Calculated properties

[DFT (LDA)] monoclinic ZrO₂, space group P21/c, with Gd on 6.25% and Nb on 6.25% of cation sites, unstressed, disorder represented by a single Zr₂₈Gd₂Nb₂O₆₄ quasirandom cell (remark: not checked against measurements): ΔE relative to the polar Pca2_1 phase = -30.7 meV per formula unit
[rev-vdW-DF2] surface reaction CH₂CHCH_ads → CH₂CCH_ads + H_ads on RhAl(110), Al/Rh termination (remark: this method missed its lab check): E_TS − E_IS, with the adsorbed reactant as initial state = 0.82 eV
[r²SCAN + harmonic transition-state theory] O vacancy near the interface of HfO2/SiO2 on Si(001) (model 2), 0.8 Å into the amorphous SiO2 from interface 1, the upper (001) face of Si against SiO2, total charge 0, reaction: Si-Si + H2O → Si-OH + H-Si (remark: one path at one site in one model; only H's modes are counted, with one too many at the saddle; no tunnelling; not checked against measurements): k_f,H/k_f,D at 125 °C = 1.6, k_f,H/k_f,D at 400 °C = 1.3, k_r,H/k_r,D at 125 °C = 0.7, k_r,H/k_r,D at 400 °C = 0.8
[r²SCAN ΔSCF on r²SCAN+rVV10 geometries] clean (110) surface of tungsten, Si atom (in C6H17N3Si; bonded to 3 N, and to 2 W of the surface) of reacted SiH(NMe2)3 (split into C6H18N3Si (on W) and H (on W)), coverage = 0.88/nm2 (remark: not checked against measurements; other products may be lower): core-level Si 2p3/2 binding-energy shift (relative to Si bonded to H and 3 N in gaseous SiH(NMe2)3, after adding the adsorbate-free surface's work function) = -0.05 eV, initial-state part of the Si 2p3/2 shift (relative to Si bonded to H and 3 N in gaseous SiH(NMe2)3, after adding the adsorbate-free surface's work function) = 2.58 eV, final-state (screening) part of the Si 2p3/2 shift (relative to Si bonded to H and 3 N in gaseous SiH(NMe2)3, after adding the adsorbate-free surface's work function) = -2.63 eV
[r²SCAN + Boltzmann transport with a constant relaxation time] hexagonal ZrReSi [P-62m, #189], r2SCAN lattice parameters and atomic positions (remark: this method missed its lab check on Hall coefficients for a constant mean free path; so anisotropic that a polycrystal's value can lie far from the mean): ordinary Hall effect (OHE) coefficient in a weak a-axis magnetic field at 295 K (negative for electrons) = 6.59 ×10⁻¹⁰ m³/C, ordinary Hall coefficient R_0 in the low-field limit (T = 295 K, H ∥ c, negative for electrons) = 28.6 ×10⁻¹⁰ m³/C, direction-averaged ordinary low-field Hall coefficient R_H at 295 K (negative for electrons) = 13.9 ×10⁻¹⁰ m³/C
[r²SCAN+rVV10//rev-vdW-DF2] CH₃CH₂CH₃ on (110)-oriented tetragonal MoSi₂ with a mixed Mo/Si terminating layer (remark: the same calculation in rev-vdW-DF2 missed its lab check on binding energies): Gibbs free energy change on adsorption (harmonic) at 200 °C and 10 Pa = 0.57 eV, Gibbs free energy change on adsorption (harmonic) at 300 °C and 10 Pa = 0.78 eV, Gibbs free energy change on adsorption (harmonic) at 400 °C and 10 Pa = 1.00 eV
[r²SCAN ΔSCF on r²SCAN+rVV10 geometries] α-cristobalite SiO2(101) with 4.9 single silanols per nm², surface O atom (bonded to Si, and to Si of the adsorbate; 0.1 Å above the adsorbate-free surface's top heavy atom) beside the adsorbed product of the step O-H* + SiHCl3 → O-SiHCl2* + HCl, coverage 0.61 per nm² (remark: its lab check passed, but had no case like this; the product may have lower forms): O 1s binding energy (referenced to the vacuum level of the adsorbate-free surface, calibrated to one measured line) = 538.63 eV, O 1s core-level shift with respect to the substrate line = 0.66 eV, initial-state contribution to the O 1s core-level shift relative to the substrate peak = 0.65 eV, final-state contribution to the O 1s core-level shift relative to the substrate peak = 0.01 eV
[HISS] a-HfO₂/a-In₂O₃ interface with a nearby oxygen vacancy, 1.3 Å from interface 1 in a-In₂O₃, coordinated by 1 Hf and 3 In (remark: one site in one model; shallow levels aren't counted; a nearby site is lower; a lower state of another sort isn't counted; a lower structure may be missing): stable charge state across the a-In₂O₃ band gap = 2 e
[HSE06 on r²SCAN geometries] amorphous InGaZnO4 of low density (4.75 g/cm³), Ga atom (with a share of the trapped electrons; neighbours O at 1.84, 1.88 and 1.88 Å; nearest metal In at 2.64 Å; 4.38 Å from the defect) at an O vacancy holding one H (charge -1; as H on metal; the missing O was bonded to 1 In, 1 Ga and 2 Zn; nearest metals Zn at 1.7 Å, Ga at 2.0 Å, Zn at 2.3 Å, In at 2.5 Å and Zn at 3.2 Å) (remark: such values missed their lab check; a learned potential made the glass; it may ionize in a larger cell; metals trap two of the electrons, and in HSE06 such forms are almost never as stable as charge +1): nuclear quadrupole coupling constant C_Q of ⁷¹Ga = 10.1 MHz, asymmetry parameter η of the electric field gradient tensor = 0.68
[HSE06 on r²SCAN geometries] 3C polytype of SiC (F-43m) with tellurium substituting for 3.12% of the carbon at a dopant density of 1.5×10²¹ cm⁻³, regularly spaced neutral dopants, constrained to the pristine r2SCAN cell, no SO coupling (remark: this method missed its lab check): optical effective mass of the undoped host in the rigid-band approximation at the same electron concentration = 0.402 m₀, rigid-band unscreened plasma energy of the pristine host at equal electron density = 3.22 eV
[rev-vdW-DF2//r²SCAN+rVV10] bare Ru(0001), reaction Hf(OtBu)4 → C16H35HfO4* + H* (by C-H scission; Hf(OtBu)4 = tetrakis(tert-butoxo)hafnium) at a full inhibitor layer of acetylacetone (enol) (bound by Hacac → C5H7O2* + ½ H2; 2.5 per nm²), less one molecule per cell,, 1.57 nm² cell (remark: not checked against measurements): ΔE‡ relative to the separated reactants = 0.08 eV, activation barrier relative to the adsorbed state = 1.13 eV, transition-state energy difference between the inhibited and uninhibited surfaces (inhibited − uninhibited, each at its best site) = 1.62 eV, reaction energy from the separated reactants to the adsorbed products = -0.71 eV
[optB88-vdW//rev-vdW-DF2] PH3 adsorbed on Al/Ir-terminated IrAl(110) (remark: the same calculation in rev-vdW-DF2 missed its lab check): adsorbate binding energy (negative = attractive) = -1.73 eV
[B2GP-PLYP-D3(BJ)//ωB97X-D3(BJ)] dissociation of an isolated InF₃(C₂H₄) molecule into InF₂(C₂H₄) and F⁻ upon capture of a free electron (remark: not checked against measurements): reaction threshold energy from thermochemistry at 0 K = 1.28 eV
[hybrid DFT (HSE06)] zinc-blende InAs, Er dopant on an In site, neutral: shortest Er–As distance around Er (×4) = 2.74 angstrom, k_stretch(Er–As) for the 4 nearest As atoms = 6.1 eV/Å²
[DFT (r2SCAN)] amorphous indium gallium zinc oxide with an atomic ratio of In:Ga:Zn = 5:1:3, Ga atom (bonded to 4 O at 1.82 to 1.89 Å), pristine, quenched model 3 (remark: such values missed their lab check; a learned potential made the glass): nuclear quadrupole coupling constant C_Q of ⁷¹Ga = 13.9 MHz, asymmetry parameter η of the electric field gradient tensor = 0.05
[RPBE] Si (silicon) [Fd-3m, #227], ordered alloy with B on 1 of 32 Si sites, cell formula Si₃₁B, SG I-43m, charge 0, shear plane (111), shear direction [11-2], other σ_ij = 0: shear stress (true) at 1.4% applied shear strain = 0.67 GPa, shear stress (true) at 3.5% applied shear strain = 1.68 GPa, shear stress (true) at 7% applied shear strain = 3.28 GPa, shear stress (true) at 10.5% applied shear strain = 4.73 GPa, shear stress (true) at 14% applied shear strain = 6.00 GPa, shear stress (true) at 17.5% applied shear strain = 6.90 GPa
[scalar-relativistic CCSD(T)] an isolated pair of neutral K and I atoms, lowest electronic state found, spin-unrestricted (remark: unlike r2SCAN's): net number of unpaired electrons at 1.3 Å = 0.00
[HSE06-D3(BJ)//r²SCAN+rVV10] amorphous Al2O3 with 7.2 OH per nm², reaction O-[C4H12NSi]* + AlMe3 → O-AlMe2* + [C4H12NSi]Me (AlMe3 = trimethylaluminium) at a full inhibitor layer of bis(dimethylamino)dimethylsilane (bound by SiMe2(NMe2)2 + H* → SiC4H12N* + C2H7N; 1.8 per nm²), 1.11 nm² cell (remark: not checked against measurements; one patch of a glass that a learned potential made; the slab has a lower form): reaction energy from the separated reactants to the adsorbed products = -0.69 eV, reaction energy to the fully separated products, referenced to the separated reactants = -0.05 eV
[ωB97X-D3(BJ)] gaseous ZnMe(O2CH)⁺, doublet, cation of: (formato)(methyl)zinc: Zn partial atomic charge (Hirshfeld) = 0.81 e, Hirshfeld charge of the methyl ligand = 0.34 e, Hirshfeld charge on the formato ligand = -0.15 e, Hirshfeld spin population ρ_spin(Zn) = 0.20, Hirshfeld-partitioned spin population of the methyl fragment = 0.72, Hirshfeld spin population on the formato ligand = 0.08
[r²SCAN+rVV10] H2O adsorbed on amorphous HfO2 with 6.7 F per nm², coverage 0.84 per nm², intact (remark: one small patch, and a learned potential made the glass; the surface is metastable, as it has a lower form; a bond of the surface opens): net QTAIM charge of the adsorbate = 0.06 e, shift in the local vacuum level above the surface upon adsorption = -0.23 eV
[r²SCAN+rVV10] bare β-Ga2O3(010), ligand transfer O* + NbF5 → O-NbF4* + F*, which hands F to a top Ga atom (originally bonded to 3 O), 1.37 nm² cell (remark: not checked against measurements; the surface is metastable, as it has a lower form): reaction energy with the separated reactants as the zero of energy = -4.43 eV
[r²SCAN-D4/SMD//B3LYP-D4] the aqueous cleavage of the Si-Si bond of Si(SiH3)3-SiH3 (a cluster model of silicon) by HF2⁻, 3 further explicit waters, etchant at 1 mol/L, associative path (remark: this method missed its lab check; the change with temperature is unreliable): log10 of the reaction rate per bond in 1/s from the Eyring equation at 80 °C with 1 M etchant = -8.7
[harmonic transition-state theory on RPBE//rev-vdW-DF2] the reaction SiCl2CH3* → CH3* + SiCl2* on Si-terminated ZrSi2(021) (axes c < a < b): decadic logarithm of the forward rate coefficient in s⁻¹ at 200 °C = -6.5, decadic logarithm of the forward rate coefficient in s⁻¹ at 300 °C = -3.2, decadic logarithm of the forward rate coefficient in s⁻¹ at 400 °C = -0.9, common logarithm of the rate constant of the back reaction in s⁻¹ per site, at 300 °C and unit coverages = -5.3
[HISS] monoclinic zirconia, Hg atom occupying a Zr lattice site (Hg_Zr), net spin moment: 1 μB for charge -3, 0 μB for charge -4 (remark: one charge is never the lowest (negative U); it has rearranged away from the named sites; such values missed their lab check): vertical photoionisation energy for electron release from charge state -4 = 3.13 eV
[r²SCAN+rVV10] clean TiN (100) facet, reaction Mo(NtBu)2(NMe2)2 → Mo(NtBu)2(NMe2)* + NMe2* (Mo(NtBu)2(NMe2)2 = bis(tert-butylimido)bis(dimethylamido)molybdenum) at a full inhibitor layer of butylphosphonic acid (bound by BuPO3H2 → PC4H10O3* + ½ H2; 5.6 per nm²), surface cell area 1.78 nm² (remark: not checked against measurements; a surface atom is drawn up, over an unknown barrier; from a constrained structure, not a true saddle; its electronic state is in doubt; the inhibitors move aside, over an unknown barrier): ΔE‡ relative to the separated reactants = 8.48 eV, activation barrier relative to the adsorbed state = 9.08 eV, transition-state energy difference between the inhibited and uninhibited surfaces (inhibited − uninhibited, each at its best site) = 11.51 eV
[DD-RSH-CAM] h-boron nitride [P6₃/mmc, #194], P atom occupying a B lattice site (P_B): nearest-neighbour P–N distance, charge state +2 = 1.59 angstrom, distance of the P atom from the lattice site, charge +2 = 0.77 angstrom, nearest-neighbour P–N distance, charge state +1 = 1.61 angstrom, distance of the P atom from the lattice site, charge +1 = 0.48 angstrom, nearest-neighbour P–N distance, charge state 0 = 1.68 angstrom, distance of the P atom from the lattice site, charge 0 = 0.60 angstrom
[RPBE//r²SCAN+rVV10] NH₂- and H-covered AlN(10-10), each outermost Al bearing one NH₂ and each outermost N one H, reaction N-H* + ZrCp(NMe2)3 → N-Zr(C5H5)(NMe2)2* + HNMe2 (first ligand exchange), 0.93 nm² supercell (remark: r2SCAN+rVV10 missed its lab check on barriers): E_a from the adsorbed state = 2.03 eV, ΔE_TS with reactants at infinite separation as reference = 2.59 eV, reverse barrier from the adsorbed products = 0.20 eV
[HSE06 on r²SCAN geometries] amorphous ternary oxide containing indium and zinc in a mole ratio of 1 to 3, Zn atom (bonded to 4 O; 3.26 Å from the defect) at interstitial H (charge -1; as H on metal; nearest metals Zn at 1.7 Å, Zn at 1.7 Å, Zn at 2.9 Å, In at 2.9 Å and Zn at 3.1 Å) (remark: such values missed their lab check; a learned potential made the glass; usually not the lowest form at this charge): ⁶⁷Zn quadrupole coupling C_Q (eQV_zz/h) = -13.9 MHz
[DFT-PBEsol] wurtzite AlN with Zn on 18.8% of the cation sites and compensating vacancies on 6.25% of the N sites, stress-free, one quasi-random Al39Zn9N45 cell, single domain (remark: the same calculation in r2SCAN+rVV10 missed its lab check): piezoelectric charge constant d33 = 7.1 pm/V, piezoelectric charge constant d31 = -2.9 pm/V, piezoelectric charge constant d15 = -3.7 pm/V, film piezoelectric modulus d33,f under substrate clamping, along c = 5.09 pm/V
[ωB97M-V//ωB97X-D3(BJ)] cleavage of the GaH₃–C₂H₄ bond in gas-phase GaH₃(C₂H₄) (remark: not checked against measurements): D_0 = 0.34 eV
[HSE06 on r²SCAN+rVV10 geometries] bilayer of GaSe-type In2SSe (Se-In-In-S from the bottom) on InSe in AbbA BccB stacking, atomic planes listed from the bottom, A/B/C for anions, layers strained to share one in-plane unit cell (remark: not checked against measurements): calculated E_g = 1.9 eV
[scalar-relativistic MP2] isolated neutral P–Mo atom pair, lowest-lying state found, unrestricted orbitals (remark: unlike r2SCAN's): net number of unpaired electrons at 1.3 Å = 1